Simulation summary

| formula | case | theory | remark | reaction energy per H atom for vacancy filling by H2 gas (negative if favourable), vacancy charge 0 empty and 0 filled, E_F at the conduction band minimum [eV] | reaction energy per H atom for vacancy filling by H2 gas (negative if favourable), vacancy charge +2 empty and 0 filled, E_F at the conduction band minimum [eV] |
|---|---|---|---|---|---|
| oxygen vacancy containing two hydrogen atoms, low-density amorphous InGaZnO4, 5.53 g/cc | site mean | DFT-HSE06 | a learned potential made the glass; not checked against measurements | 0.15 | 0.08 |